First-principles data

crystal, symmetry, functional, result
Al2Au3Cu3, #71, r2SCAN, average QTAIM charge of Cu 0.00 e; average QTAIM charge of Au -1.26 e; average QTAIM charge of Al 1.89 e
BaSO3, Pm, r2SCAN, average QTAIM charge of Ba 1.69 e; average QTAIM charge of S 2.58 e; average QTAIM charge of O -1.42 e
F4NaV, #14, r2SCAN+U, average QTAIM charge of Na 0.91 e; average QTAIM charge of V 2.13 e; average QTAIM charge of F -0.76 e
P2PuTh, #166, r2SCAN, average QTAIM charge of Th 1.96 e; average QTAIM charge of Pu 1.50 e; average QTAIM charge of P -1.73 e
CuIO6Sr2, #87, r2SCAN, average QTAIM charge of Sr 1.65 e; average QTAIM charge of Cu 1.04 e; average QTAIM charge of I 3.25 e; average QTAIM charge of O -1.27 e
C13H17NO3SSe2, #2, r2SCAN+rVV10, average QTAIM charge of C 0.02 e; average QTAIM charge of H 0.11 e; average QTAIM charge of O -1.32 e; average QTAIM charge of N -1.43 e; average QTAIM charge of Se 0.01 e; average QTAIM charge of S 3.19 e
Cs2LaGaCl6, Fm-3m, r2SCAN+rVV10, average QTAIM charge of Cs 0.90 e; average QTAIM charge of La 2.07 e; average QTAIM charge of Ga 0.76 e; average QTAIM charge of Cl -0.77 e
Ca2F18Zn7, #2, r2SCAN, average QTAIM charge of Ca 1.73 e; average QTAIM charge of Zn 1.51 e; average QTAIM charge of F -0.78 e
B4Co11Sm3, #191, r2SCAN, average QTAIM charge of Sm 1.45 e; average QTAIM charge of Co -0.21 e; average QTAIM charge of B -0.51 e
Al2PtZr2, #127, r2SCAN, average QTAIM charge of Zr 1.29 e; average QTAIM charge of Pt -3.40 e; average QTAIM charge of Al 0.41 e
HfGe, Fm-3m, r2SCAN, average QTAIM charge of Hf 1.62 e; average QTAIM charge of Ge -1.62 e
Er6GaNi2, #71, r2SCAN, average QTAIM charge of Er 0.98 e; average QTAIM charge of Ni -1.87 e; average QTAIM charge of Ga -2.12 e